Computed values

crystal & symmetry & theory & remark & energy of mixing ΔE$_{mix}$ (reference states: Cd$_3$SSe$_2$ and Hg$_3$SSe$_2$, both in space group Cc) [meV/atom] \\
\hline
Cd5HgS2Se4 & P1 & B3PW91 & doubtful: it includes the strain energy of another functional's geometry & 3.421 \\